Relaxed structures from a DFT study of Al on Si's site next to a vacancy of Si in SiC (P63mc)

They can include metastable forms and reference structures, such as a clean host or a free molecule. Learned potentials proposed many of the starting structures, and made any amorphous part.

A periodic cell (AlC80Si78, charge -3, net moment 2 μB), relaxed in HSE06:
159
Lattice="-6.1558 10.6622 0 7.6948 -2.6655 -10.0772 -12.3116 -5.3311 0" pbc="T T T"
Si -6.154 -5.326 -10.075
C -6.156 -5.331 -8.189
C -3.08 -5.333 -8.19
C -7.694 -2.67 -8.189
C -4.616 -2.667 -8.19
C -1.538 -2.667 -8.192
C 1.541 -2.668 -8.193
C 4.618 -2.668 -8.195
C -9.232 -0.002 -8.189
C -6.161 -0.004 -8.195
C -3.076 0.002 -8.198
C 0.004 -0.002 -8.191
C 3.076 -0.003 -8.196
C -10.774 2.668 -8.187
C -7.7 2.661 -8.195
C -4.629 2.659 -8.187
C -1.525 2.661 -8.184
C 1.544 2.663 -8.19
C -6.155 5.33 -8.198
C 0.003 5.331 -8.19
C -3.076 5.335 -8.109
Si 0.005 -3.561 -7.563
Si -7.694 -0.891 -7.557
Si -4.615 -0.884 -7.566
Si -1.539 -0.888 -7.564
Si 1.539 -0.896 -7.561
Si 4.615 -0.896 -7.556
Si -9.235 1.779 -7.556
Si -6.157 1.778 -7.56
Si -3.078 1.786 -7.573
Si 0 1.776 -7.558
Si 3.078 1.772 -7.559
Si -7.688 4.441 -7.558
Si -4.605 4.444 -7.561
Si -1.55 4.445 -7.561
Si 1.536 4.443 -7.561
Si -3.076 7.094 -7.552
Si -0.004 7.107 -7.558
Si -4.617 -6.216 -7.537
Si -6.154 -3.559 -7.546
Si -3.076 -3.559 -7.55
C -7.699 -6.22 -5.681
C -9.234 -3.557 -5.666
C -6.156 -3.556 -5.662
C -3.075 -3.556 -5.665
C -10.77 -0.889 -5.663
C -7.697 -0.891 -5.665
C -4.616 -0.883 -5.681
C -1.539 -0.889 -5.669
C 1.536 -0.89 -5.665
C -12.311 1.779 -5.661
C -9.236 1.778 -5.662
C -6.161 1.774 -5.666
C -3.076 1.78 -5.67
C 0.004 1.773 -5.66
C -10.773 4.449 -5.654
C -7.692 4.441 -5.682
C -4.622 4.437 -5.657
C -1.527 4.439 -5.654
C -6.153 7.105 -5.667
C -3.077 7.117 -5.651
Si -9.229 -5.338 -5.032
Si -6.154 -5.328 -4.966
Si -10.77 -2.668 -5.038
Si -7.69 -2.673 -5.033
Si -4.615 -2.677 -5.033
Si -1.54 -2.673 -5.037
Si -12.309 0.004 -5.036
Si -9.231 0.004 -5.036
Si -6.154 -0.001 -5.04
Si -3.08 0.002 -5.044
Si -0.002 -0.004 -5.038
Si -13.851 2.676 -5.029
Si -10.774 2.682 -5.026
Si -7.696 2.675 -5.033
Si -4.621 2.664 -5.042
Si -1.537 2.667 -5.041
Si -9.236 5.335 -4.969
Si -6.161 5.324 -5.031
Si -3.077 5.33 -5.047
Si -4.616 7.994 -5.036
C -10.78 -2.664 -3.151
C -7.712 -2.67 -3.159
C -4.614 -2.463 -3.208
C -6.165 0.006 -3.159
C -3.069 0.017 -3.161
C -4.616 2.659 -3.151
C -1.535 2.67 -3.15
C -12.427 5.287 -3.173
C -9.121 5.293 -3.174
C -3.067 5.322 -3.152
C -7.678 7.994 -3.16
C -9.268 -5.325 -3.147
C -12.303 0.004 -3.147
C -9.237 0.001 -3.148
C -0.011 0 -3.149
C -13.852 2.646 -3.144
C -10.772 2.676 -3.147
C -7.693 2.653 -3.149
C -6.124 5.338 -3.145
C -4.613 7.996 -3.148
Si -7.667 -4.466 -2.535
Si -10.783 -4.446 -2.522
Si -12.311 -1.77 -2.521
Si -9.234 -1.781 -2.52
Si -6.179 -1.785 -2.511
Si -3.051 -1.78 -2.513
Si -13.849 0.888 -2.524
Si -10.769 0.91 -2.522
Si -7.693 0.896 -2.523
Si -4.62 0.878 -2.526
Si -1.542 0.894 -2.519
Si -15.381 3.558 -2.528
Si -12.31 3.612 -2.534
Si -9.235 3.617 -2.535
Si -6.162 3.559 -2.53
Si -3.081 3.551 -2.524
Si -7.723 6.199 -2.534
Si -4.605 6.215 -2.525
Si -6.156 8.878 -2.52
C -6.243 -1.731 -0.661
C -9.143 8.935 -0.661
C -10.779 -4.441 -0.625
C -12.316 -1.771 -0.625
C -9.256 -1.779 -0.625
C -13.854 0.878 -0.625
C -10.773 0.891 -0.625
C -7.7 0.899 -0.625
C -4.617 0.883 -0.629
C -1.53 0.909 -0.623
C -12.326 3.53 -0.629
C -9.218 3.538 -0.63
C -15.385 3.552 -0.628
C -6.153 3.554 -0.628
C -3.081 3.55 -0.626
C -13.865 6.218 -0.629
C -7.68 6.22 -0.627
C -4.608 6.219 -0.624
C -6.134 8.884 -0.622
C -10.773 6.131 -0.467
Si -10.78 -2.665 0
Si -7.696 -2.663 -0.018
Si -12.309 0.004 -0.002
Si -9.234 0 -0.007
Si -6.169 -0.012 -0.015
Si -3.065 -0.009 -0.014
Si -0.001 0 -0.001
Si -16.918 2.667 -0.005
Si -13.848 2.66 -0.011
Si -10.77 2.678 -0.018
Si -7.699 2.666 -0.011
Si -4.621 2.657 -0.009
Si -15.386 5.334 -0.009
Si -12.316 5.314 -0.034
Si -9.23 5.318 -0.032
Si -6.158 5.335 -0.01
Si -3.077 5.326 -0.002
Al -10.771 8.004 -0.047
Si -7.692 8.001 -0.016
